* diamond (C), substitutional Mn impurity, in the q = -1 charge state: PBEsol (partly with r2SCAN force constants) + T-matrix (remark: not checked against measurements; from a small supercell, whose images affect the defect strongly) resonant phonon-scattering frequency 8.3 THz
* 3C-SiC [F-43m], Cd on C's site, charge +4: PBEsol (partly with r2SCAN force constants) + T-matrix (remark: not checked against measurements; the defect's scattering is probably a little low; a weak resonance can come from the cell's size; from a small supercell, whose images affect the defect strongly) resonant phonon-scattering frequency 1.6 THz
* B3 AlP, P-site Sb, neutral charge state: HSE06 (partly with r2SCAN force constants) + T-matrix (remark: not checked against measurements) resonant phonon-scattering frequency 2.5 THz
* AlN, N-site Se, in the q = -1 charge state: r2SCAN + T-matrix (remark: not checked against measurements; the defect's scattering is probably a little low; a weak resonance can come from the cell's size) resonant phonon-scattering frequency 4.3 THz
* c-BN, F interstitial defect, in the q = +1 charge state: HSE06 (partly with r2SCAN force constants) + T-matrix (remark: not checked against measurements; the defect's scattering is probably a little low; a weak resonance can come from the cell's size; from a small supercell, whose images affect the defect strongly) resonant phonon-scattering frequency 4.1 THz
* Si, substitutional Re impurity, in the q = -1 charge state: r2SCAN + T-matrix (remark: not checked against measurements) resonant phonon-scattering frequency 2.4 THz
* InP, P-site H, neutral, H relaxed off-center, resembling a vacancy-interstitial pair: PBEsol (partly with r2SCAN force constants) + T-matrix (remark: not checked against measurements) resonant phonon-scattering frequency 2.9 THz
* ZnO, Zn-site Mg, neutral charge state: HSE06 (partly with r2SCAN force constants) + T-matrix (remark: not checked against measurements) resonant phonon-scattering frequency 5.6 THz
* beta-Si3N4 [P63/m], vacancy on N's site, 6h N site, charge +1: PBEsol (partly with r2SCAN force constants) + T-matrix (remark: not checked against measurements; the defect's scattering is probably a little low; a weak resonance can come from the cell's size; this method makes the pure crystal's conductivity far too high; a lower structure may have been missed; this charge state may not be the stable one) resonant phonon-scattering frequency 3.4 THz
* InN, N-site P, neutral charge state: r2SCAN + T-matrix (remark: not checked against measurements) resonant phonon-scattering frequency 2.2 THz
* GaN, Ga-site Be, in the q = -1 charge state: PBEsol (partly with r2SCAN force constants) + T-matrix (remark: not checked against measurements; the defect's scattering is probably a little low; a weak resonance can come from the cell's size) resonant phonon-scattering frequency 7.6 THz
* GaAs, Ga-site Al, neutral charge state: r2SCAN + T-matrix (remark: not checked against measurements) resonant phonon-scattering frequency 3.5 THz
* MgO, Mg-site Au, defect charge +1, spin magnetic moment 2 μB: HSE06 (partly with r2SCAN force constants) + T-matrix (remark: not checked against measurements; the defect's scattering is probably a little low; a weak resonance can come from the cell's size; leaves out scattering by the defect's spin or reorientation) resonant phonon-scattering frequency 3.6 THz
* zinc-blende BP [F-43m], Sb on B's site, charge +1, 1 unpaired electron: r2SCAN + T-matrix (remark: not checked against measurements; leaves out scattering by the defect's spin or reorientation) resonant phonon-scattering frequency 2.9 THz
* alpha-Al2O3 [R-3c], interstitial F, charge -1: HSE06 (partly with r2SCAN force constants) + T-matrix (remark: not checked against measurements; the defect's scattering is probably a little low; a weak resonance can come from the cell's size) resonant phonon-scattering frequency 5.3 THz
* β-Ga2O3, Ga-site Y, oct. Ga site, charge state 0: r2SCAN + T-matrix (remark: not checked against measurements) resonant phonon-scattering frequency 2.3 THz
* wurtzite BeO [P63mc], P on O's site, neutral, 1 unpaired electron: HSE06 (partly with r2SCAN force constants) + T-matrix (remark: not checked against measurements; leaves out scattering by the defect's spin or reorientation; the change in the bonds probably reaches beyond the atoms calculated; from a small supercell, whose images affect the defect strongly) resonant phonon-scattering frequency 5.3 THz
* cubic BAs [F-43m, cubic], B-site Ga, neutral charge state: r2SCAN + T-matrix (remark: not checked against measurements) resonant phonon-scattering frequency 3.6 THz
* zinc-blende GeSi [F-43m], Ca on Si's site, ordered model, neutral, Ca relaxed off the site: r2SCAN + T-matrix (remark: not checked against measurements; rough, as its electronic state depends on the k-points; the real, disordered material conducts heat much less well; rough, as an atom is too loosely held to be harmonic; sensitive to a small gap between the defect's levels) resonant phonon-scattering frequency 1.1 THz
* GaSb, Ga-site Al, neutral charge state: HSE06 (partly with r2SCAN force constants) + T-matrix (remark: not checked against measurements) resonant phonon-scattering frequency 2.7 THz
* Ge, substitutional Re impurity, in the q = -1 charge state: PBEsol (partly with r2SCAN force constants) + T-matrix (remark: not checked against measurements; the host's gap nearly or wholly closes in this functional) resonant phonon-scattering frequency 1.6 THz